{"compound": "(001)-oriented Ir8W surface", "space_group": "I4/mmm", "system": "3.8 Å thick", "method": "r2SCAN", "remark": "doubtful", "DOS near EF (about ±0.2 eV) [states/eV per atom]": 1.623}
{"compound": "C2Hf2Ti", "space_group": "C2/m", "method": "PBEsol", "DOS near EF (about ±0.2 eV) [states/eV per atom]": 0.374}
{"compound": "Ba2PdCuP2", "space_group": "P-6m2", "method": "HSE06", "DOS near EF (about ±0.2 eV) [states/eV per atom]": 0.179}
{"compound": "ScSnSr", "system": "thin (100)-oriented layer, thickness: approx. 7 Å, indexing: ordered cell", "method": "PBEsol", "DOS near EF (about ±0.2 eV) [states/eV per atom]": 1.493}
{"compound": "(110)-oriented Mo5Ta4Ti surface", "space_group": "P4/mmm", "system": "9.0 Å thick", "method": "r2SCAN", "DOS near EF (about ±0.2 eV) [states/eV per atom]": 0.888}
{"compound": "As2CaLa2", "space_group": "P4/mbm", "method": "PBEsol", "DOS near EF (about ±0.2 eV) [states/eV per atom]": 0.520, "isotropic shear modulus μ (Hill approximation) [GPa]": 39.48, "Young's modulus E in the Hill approximation [GPa]": 97.89, "elastic stiffness constant C11 [GPa]": 109.0, "elastic stiffness constant C12 [GPa]": 33.53, "elastic stiffness constant C13 [GPa]": 39.60}
{"compound": "LaRhPdP2", "space_group": "P4/nmm", "system": "(100) surface, 6.3 Å film", "method": "r2SCAN", "DOS near EF (about ±0.2 eV) [states/eV per atom]": 0.568}
{"compound": "Ga4InIr5", "space_group": "P4/mmm", "method": "HSE06", "DOS near EF (about ±0.2 eV) [states/eV per atom]": 0.228}
{"compound": "In2PSb", "space_group": "P21/m", "method": "WC", "DOS near EF (about ±0.2 eV) [states/eV per atom]": 0.393}
{"compound": "(10-10)-oriented InSb2Ti6 surface", "space_group": "P-62m", "system": "12.5 Å thick", "method": "PBEsol", "DOS near EF (about ±0.2 eV) [states/eV per atom]": 1.272}
{"compound": "(10-10)-oriented Ga5IrSc3 surface", "space_group": "P-62m", "system": "17.1 Å thick", "method": "PBEsol", "DOS near EF (about ±0.2 eV) [states/eV per atom]": 0.585}
{"compound": "(100)-oriented LaNNi2Sb surface", "space_group": "Cmcm", "system": "7.5 Å thick", "method": "PBEsol", "DOS near EF (about ±0.2 eV) [states/eV per atom]": 0.692}
{"compound": "HfNbS6Sn", "space_group": "P312", "system": "nanosheet, 2 monolayers", "method": "HSE06+D3(BJ)", "DOS near EF (about ±0.2 eV) [states/eV per atom]": 0.146}
{"compound": "thorium monocarbide (ThC)", "system": "thin (001)-oriented layer, ~8 Å thick", "method": "HSE06", "DOS near EF (about ±0.2 eV) [states/eV per atom]": 0.210}
{"compound": "L12 CuPd3", "method": "HSE06", "DOS near EF (about ±0.2 eV) [states/eV per atom]": 0.706}
{"compound": "HfIrSn", "space_group": "F-43m", "system": "(110) surface, 8.9 Å film", "method": "mBEEF", "DOS near EF (about ±0.2 eV) [states/eV per atom]": 0.946}
{"compound": "AuPd2Zr2", "space_group": "Cmcm", "method": "BEEF-vdW", "DOS near EF (about ±0.2 eV) [states/eV per atom]": 0.716}
{"compound": "(001)-oriented GeHf surface", "space_group": "Fm-3m", "system": "5.4 Å thick", "method": "PBEsol", "DOS near EF (about ±0.2 eV) [states/eV per atom]": 0.376}
{"compound": "(11-20)-oriented C4MoTaZr2 surface", "space_group": "R3m", "system": "4.8 Å thick", "method": "PBEsol", "DOS near EF (about ±0.2 eV) [states/eV per atom]": 0.493}
{"compound": "(10-10)-oriented Ni3Sr2 surface", "space_group": "P-3m1", "system": "10.5 Å thick", "method": "HSE03", "remark": "doubtful: the cells may be in different spin or electronic states, so their differences needn't come from the stated change", "DOS near EF (about ±0.2 eV) [states/eV per atom]": 0.764}
{"compound": "ScAuCuGa", "space_group": "F-43m", "system": "(110) surface, 6.7 Å film", "method": "r²SCAN+SOC", "DOS near EF (about ±0.2 eV) [states/eV per atom]": 0.447}
{"compound": "(001)-oriented InNb4Se4Te4 surface", "space_group": "F-43m", "system": "5.5 Å thick", "method": "r²SCAN+D3(BJ)-ATM", "DOS near EF (about ±0.2 eV) [states/eV per atom]": 0.826}
{"compound": "(100)-oriented Pd3Te2 surface", "space_group": "Cmcm", "system": "5.8 Å thick", "method": "BEEF-vdW", "DOS near EF (about ±0.2 eV) [states/eV per atom]": 0.469}
{"compound": "HfTiAuCu", "space_group": "P4mm", "method": "r²SCAN+SOC", "DOS near EF (about ±0.2 eV) [states/eV per atom]": 0.495, "average vF [10⁵ m/s]": 4.307}